When cubic hafnium monocarbide [Fm-3m, no. 225] (tensile axis ∥ [110], all other σij = 0) is calculated with DFT (r2SCAN) (remark: past the first instability in r2SCAN), the bond distance r_Hf–C (bond with the largest elongation, ε_tensile = 32.5%) is 2.689 Å and the bond distance r_Hf–C (bond with the largest elongation, ε_tensile = 35%) is 2.715 Å.